Simulation summary

We ran DFT (r2SCAN) on interstitial Br (Br(i)) diffusion in TiAlN2 (No. 141) (ground state Br on a N site with the N kicked out, highest saddle point for 3D migration, Br coordinated by 4 N, 2 Al and 2 Ti, host Al displaced from lattice sites) and found that its ħω of Br (softer of two modes perpendicular to the path, fixed host) is 37 meV and its higher vibrational energy ħω of Br perpendicular to the migration path (host atoms fixed) is 44 meV. We ran DFT (r2SCAN) on interstitial Br in Pd (Fm-3m) (most stable site, Br next to 6 Pd) (remark: run without spin, though r2SCAN would give the crystal moments) and found that its energy quantum of the softest of the three localised bromine vibrations with the host held fixed is 29 meV, its Br vibrational energy ħω (middle of three modes, frozen host lattice) is 29 meV and its highest vibrational mode energy ħω of Br (host atoms fixed) is 29 meV.